DFT results

crystal; symmetry; case; theory; remark; enthalpy of dissolution of the solute from its elemental form [eV]
L10 FePt; P4/mmm, #123; dilute Zn solute; r²SCAN; "it replaces Fe; with a chemical potential of -0.43 eV for the replaced atom"; -0.86
L12 Mn3Ge; -; dilute Pt solute; r²SCAN; "it replaces Ge; with a chemical potential of -0.48 eV for the replaced atom"; -1.19
TiPt8; I4/mmm, #139; dilute Mn solute; r²SCAN; "it replaces Ti; with a chemical potential of -4.39 eV for the replaced atom"; -2.19
Mo2RuB2; Pnnm, #58; dilute Ga solute; r²SCAN; "it replaces Ru; with a chemical potential of 0.0 eV for the replaced atom"; 0.55
YMgCu4; F-43m, #216; dilute Sn solute; r²SCAN; "it replaces Mg; with a chemical potential of -0.33 eV for the replaced atom"; -0.73
Ti7TaN8; Fm-3m; dilute O solute on N's site; r²SCAN; with a chemical potential of -2.33 eV for the replaced atom; -4.04
laitakarite (Bi4Se3); R-3m; dilute Mn solute; r2SCAN+rVV10; "it replaces Bi; with a chemical potential of 0.0 eV for the replaced atom"; -0.76
LaMnSi2; Cmcm, #63; dilute V solute; r²SCAN; "it replaces Mn; with a chemical potential of -0.53 eV for the replaced atom"; -0.60
ThCr2Si2-type SmIr2Si2; -; dilute Sb solute; r²SCAN; "it replaces Si; with a chemical potential of -1.43 eV for the replaced atom"; 0.47
CoRu3; P-6m2, #187; dilute S solute; r²SCAN; "it replaces Co; with a chemical potential of 0.0 eV for the replaced atom"; 0.45
Y8CoIn3; P63mc, #186; dilute Al solute; r²SCAN; "it replaces In; with a chemical potential of -1.62 eV for the replaced atom"; -1.07
MAX-phase Zr2InN; -; dilute Ni solute; r²SCAN; "it replaces In; with a chemical potential of -0.57 eV for the replaced atom"; 0.82
Y2C3; I-43d, #220; dilute Zr incorporated on the Y sublattice; r²SCAN; with a chemical potential of -0.68 eV for the replaced atom; -0.63
BaAg2Sn2; I4/mmm, #139; dilute Nb solute; r²SCAN; "it replaces Ag; with a chemical potential of -0.04 eV for the replaced atom"; 1.06
W2C; Pbcn, #60; dilute O incorporated on the C sublattice; r²SCAN; with a chemical potential of -0.35 eV for the replaced atom; -0.32
Cu3SbSe4; I-42m; dilute Au solute; r²SCAN; "it replaces Sb; with a chemical potential of -0.5 eV for the replaced atom"; 0.30
YCu2; Imma, #74; dilute Sb solute; r²SCAN; "it replaces Cu; with a chemical potential of -0.25 eV for the replaced atom"; -1.45
Mo3Al8; C2/m; dilute Mn solute; r²SCAN; "it replaces Mo; with a chemical potential of -0.94 eV for the replaced atom"; -0.11
Mn2CoGe; Imm2, #44; dilute Sn solute; r²SCAN; "it replaces Ge; with a chemical potential of -0.23 eV for the replaced atom"; 0.39
fct CoPt; -; dilute Al solute; r²SCAN; "it replaces Co; with a chemical potential of -0.1 eV for the replaced atom"; -2.12
AlB2-type YSi2; -; dilute Hf solute; r²SCAN; "it replaces Y; with a chemical potential of -1.93 eV for the replaced atom"; -0.40
Mo9Se11; P63/m; dilute Si solute; r²SCAN; "it replaces Se; with a chemical potential of -1.12 eV for the replaced atom"; 0.91
B13C2; R-3m; dilute Zr solute; r²SCAN; "it replaces B; with a chemical potential of -0.02 eV for the replaced atom"; -1.74
Ti2CN; P4/mmm, #123; dilute Hf incorporated on the Ti sublattice; r²SCAN; with a chemical potential of -2.06 eV for the replaced atom; -1.93